1. TiPBr, isolated sheet: DFT (PBEsol) (remark: doubtful) electron affinity χ 4.00 eV
2. ZnCoOS(11-20) (space group No. 156), 3.4 Å thin film: DFT (PBEsol) electron affinity χ 4.87 eV